{"formula": "ordered In₀.₇₅Al₀.₂₅As(11-20)", "sg": "P3m1, trigonal", "case": "6.3-Å-thick slab", "xc": "HISS", "ionization potential [eV]": 5.9}
{"formula": "BeSe₂Zn(010)", "sg": "Pmc2₁, orthorhombic", "case": "19.8-Å-thick slab", "xc": "TASK", "ionization potential [eV]": 5.9}
{"formula": "CoGeNb(110)", "sg": "F-43m, cubic", "case": "10.0-Å-thick slab", "xc": "r2SCAN+rVV10", "ionization potential [eV]": 4.4}
{"formula": "ordered In₀.₅Ga₀.₅S(010)", "sg": "P2₁/m, monoclinic", "case": "11.0-Å-thick slab", "xc": "r2SCAN+rVV10", "ionization potential [eV]": 5.0}